{"compound": "SnZnP2", "space_group": "P-4m2, no. 115", "method": "r2SCAN", "refractive indices for light polarised (across c)": 3.256, "refractive indices for light polarised (along c)": 3.283}
{"compound": "SnGe3S4", "space_group": "Pm, no. 6", "method": "r2SCAN", "refractive indices for light polarised (at θ = 75° from z and φ = 180° from x)": 3.252, "refractive indices for light polarised (at θ = 15° from z and φ = 0° from x)": 3.396, "refractive indices for light polarised (along b)": 3.429}
{"compound": "AgSm3SiS7", "space_group": "P63, no. 173", "method": "r2SCAN", "refractive indices for light polarised (across c)": 2.626, "refractive indices for light polarised (along c)": 2.595}
{"compound": "CdMg4S5", "space_group": "I-4m2, no. 119", "method": "r2SCAN", "refractive indices for light polarised (across c)": 2.016, "refractive indices for light polarised (along c)": 2.008}